DFT results

optB88-vdW predicts that a (010)-oriented surface of InSn (space group C2/m) (6.6-Å-thick slab) (remark: doubtful: it includes the strain energy of another functional's geometry) has a specific surface energy of 0.4 J m⁻². GGA-PBE gives the (11-20) surface of CoFe (space group P-6m2) (7.4 Å film) (remark: doubtful) a specific surface energy of 3.3 J m⁻².